Computed values

[PET-OMat-S (machine-learned potential)] orthorhombic LaAl2SnSi (Cmcm) (remark: doubtful: the cell and its end members may not have kept one structure): alloy formation enthalpy from the I4/mmm parent compounds LaAl2Si2 and LaAl2Sn2 = 29.64 meV/atom